| Crystal | Case | Method | Remark | Result |
|---|---|---|---|---|
| aqueous cleavage of the Si-O bond of SiF2-O in the ring SiF2O(SiH2O) (a cluster model of strained SiO2) by F⁻ | explicit solvation by 3 further H2O, 1 mol dm⁻³ etchant, associative mechanism as an alternative to the lowest route found | PBE0-D3(BJ)/SMD//B3LYP-D4 | this method missed its lab check; rough, as a constrained structure stands in for a saddle | activation free energy at 25 °C (largest rise from the reactants or any earlier minimum) 51.3 kJ/mol |
| Bi_4/Gr | lowest-lying isomer found, unreacted with the support | PBEsol | the same calculation in r2SCAN+rVV10 missed its lab check | Eb/n relative to isolated adatoms (positive = attractive) 2.39 eV; energy to remove one atom from the cluster as an isolated adatom 4.01 eV; binding energy per atom relative to free atoms (positive = bound) 2.43 eV; E_frag (2 + 2 atoms, fragments adsorbed) 3.39 eV |
| dissociation of FeBr2(CO)2 into FeBr(CO)2 and Br in the gas phase | - | ωB97M-V//ωB97X-D3(BJ) | not checked against measurements; a ground state's spin is unsure | bond cleavage energy at 0 K 2.77 eV |
| elementary step NH3* + * → NH2* + H* on Pt(111) | - | harmonic transition-state theory on rev-vdW-DF2 | this method missed its lab check on barriers | log10 k_fwd (s⁻¹) at 200 °C -0.3; log10 k_fwd (s⁻¹) at 300 °C 2.0; log10 k_fwd (s⁻¹) at 400 °C 3.5; log₁₀(k_−1/s⁻¹), reverse step, per site with θ = 1 for each reacting adsorbate, T = 300 °C 6.7; log10 of the reaction probability per gas-surface collision at 300 °C -3.8 |
| CH3F adsorbed on the Cu(111) surface | - | detailed balance with unit sticking on optB88-vdW//rev-vdW-DF2 | the same calculation in rev-vdW-DF2 missed its lab check on binding energies | desorption rate constant at 200 °C, log10(k/s⁻¹) 12.0; desorption rate constant at 300 °C, log10(k/s⁻¹) 12.3; desorption rate constant at 400 °C, log10(k/s⁻¹) 12.4 |
| α-cristobalite SiO2(101) with 4.9 single silanols per nm² | band of the Si-O stretch of OH bonded to Si (mixed with the bend of OH bonded to Si; motion of the slab's own bonds; 4 modes per cell) at the reacting site before the step O-H* + RuCp2 → O-Ru(C5H5)* + CpH, 1.6 nm² cell | rev-vdW-DF2 | - | bond length averaged over the stretching bonds 1.644 Å |
| wurtzite GaN | Ti at an interstitial site, spin magnetic moments of 1 and 2 μB in charge states +3 and +2, respectively | HISS | one vibration describes it poorly; such values missed their lab check | Huang–Rhys factor in charge state +3, starting from the geometry of charge state +2 38; 1D effective phonon energy ħΩ, charge +3, +3/+2 CCD 20 meV; Huang–Rhys factor in charge state +2, starting from the geometry of charge state +3 50; 1D effective phonon energy ħΩ, charge +2, +3/+2 CCD 21 meV; full width at half maximum of the emission band at 0 K for electron capture at charge +3 0.35 eV; emission bandwidth at 0 K for hole capture by a center of charge +2 0.29 eV |
| hydrogen-passivated silicon (110) surface outside the reaction site | reaction SiH3Cl(g) → SiH3* + Cl* (dissociative adsorption) at two top atoms that surface each other across a trough (bare Si and bare Si), lateral cell area of 1.25 nm² | RPBE//r²SCAN+rVV10 | not checked against measurements | E_ads before reaction (negative = bound) 0.15 eV; energy of reaction, from isolated reactants to product -1.64 eV |